Calculated properties

Ba2HFBr2 (space group #115)
functional: HSE06+BSE
BSE refractive index at 589 nm: 2.080

CsRbAuBr (space group #216)
functional: r²SCAN
remark: without LO-TO splitting
highest Γ-point phonon frequency: 74 cm⁻¹

Zr5Al (space group #65), constrained to the Zr5In lattice
functional: PET-OMat-S (machine-learned potential)
lowest Γ-point phonon frequency excluding acoustic modes (imaginary reported as negative): 95.47 cm⁻¹

NaBeP (space group #194)
functional: PET-OMat-S+D3(BJ) (machine-learned potential)
average κL at 300 K: 16.92 W m⁻¹ K⁻¹
in-plane (⊥ c) lattice thermal conductivity at 300 K: 22.14 W m⁻¹ K⁻¹
lattice thermal conductivity in the c direction at 300 K: 6.487 W m⁻¹ K⁻¹
direction-averaged lattice contribution to the thermal conductivity at 300 K with every element isotopically pure: 16.92 W m⁻¹ K⁻¹

ordered Ge0.25Si0.75O2 (space group #12)
functional: r²SCAN
G_VRH: 204.3 GPa
Young's modulus (Voigt–Reuss–Hill average): 498.4 GPa
isotropic Poisson ratio (VRH): 0.220
speed of sound (longitudinal, polycrystalline): 10.86 km/s
transverse elastic wave velocity in the polycrystal: 6.505 km/s

ZrIrGe (space group P-62m)
functional: r²SCAN
crystal density: 11.82 g/cc
mean nearest-neighbour (NN) spacing: 2.619 angstrom
unit-cell parameter a: 6.561 angstrom
unit-cell parameter c: 4.026 angstrom
mean bond length between the Ir site and its 12 nearest neighbours: 2.859 angstrom

WTiS2Se2 (space group P3m1)
functional: HSE06+D3(BJ)
volume per atom: 18.5 Å³ per atom

GaAlP2 (space group Pmm2)
functional: PET-MAD-S 1.6 (machine-learned potential)
average κL at 300 K: 35.49 W m⁻¹ K⁻¹
direction-averaged lattice contribution to the thermal conductivity at 300 K with every element isotopically pure: 36.37 W m⁻¹ K⁻¹

CdCuGe2P4 (space group #82)
functional: HSE06
D(E) averaged from about 0.2 eV below to about 0.2 eV above EF: 0.429 states/eV per atom

NiPd5 (space group P-62m)
functional: SevenNet-l3i5 (machine-learned potential)
remark: without LO-TO splitting
highest Γ-point phonon frequency: 195 cm⁻¹

ordered In0.25Ga0.75Te0.75S0.25 (space group #156)
functional: MACE-MPA-0+D3(BJ) (machine-learned potential)
remark: without LO-TO splitting
highest Γ-point phonon frequency: 259 cm⁻¹

PtPd2Al (space group #123)
functional: RPA@r2SCAN
formation enthalpy: -0.67 eV atom⁻¹

MgYPdAg (space group #216)
functional: PBEsol
lowest Γ-point phonon frequency excluding acoustic modes (imaginary reported as negative): 72.28 cm⁻¹
e-ph coupling constant: 0.675
electronic mean free path at T = 300 K: 4.798 nm

Mo2Ag2Cu (space group I4mm), +0.8% uniaxial strain along [001]
functional: EAM (force field)
remark: doubtful: it relaxed to a cell whose proportions differ from the given one's by over 8%; without LO-TO splitting
highest Γ-point phonon frequency: 203 cm⁻¹

GaAl2P2Sb (space group #156)
functional: WC
remark: doubtful: the gap is so narrow that the bands may be crossed or inverted
theoretical lowest direct band-gap energy E_dir: 0.564 eV

BaCdS2O8 (space group #148)
functional: r²SCAN
formation enthalpy: -1.99 eV atom⁻¹

LaFeSi2 (space group C2/m)
functional: LDA
D(E) averaged from about 0.4 eV below to about 0.4 eV above EF: 0.789 states/eV per atom

Rb6Cl2IBr3 (space group #5)
functional: r²SCAN
one-third of the trace of the high-frequency dielectric tensor: 2.403
orientationally averaged refractive index in the long-wavelength limit: 1.550

gallium sesquitelluride (space group #109), +0.75% biaxial strain parallel to (001)
functional: HSE06
theoretical lowest direct band-gap energy E_dir: 1.902 eV

Mn2GaBi3 (space group #115)
functional: r²SCAN
volume per atom: 23.5 Å³ per atom

TaMo2Pt (space group Ama2)
functional: r²SCAN
D(E) averaged from about 0.4 eV below to about 0.4 eV above EF: 0.969 states/eV per atom
G_VRH: 103.6 GPa
Young's modulus (Voigt–Reuss–Hill average): 274.7 GPa
maximum phonon frequency at Γ (simulation cell): 276.3 cm⁻¹
isotropic Poisson ratio (VRH): 0.326
speed of sound (longitudinal, polycrystalline): 5.232 km/s

ordered Pb2CdS1.5Se1.5 (space group #12), +2.25% [010] uniaxial strain, lateral dimensions fixed
functional: GW (G₀W₀@r2SCAN)
theoretical band gap Eg: 1.02 eV

GaSnSbTe4 (space group R3m)
functional: optB88-vdW
remark: doubtful: it includes the strain energy of another functional's geometry
formation enthalpy: -0.17 eV atom⁻¹

Ca2RhNiZn (space group #44), under 3 GPa pressure
functional: HSE06
volume per atom: 19.0 Å³ per atom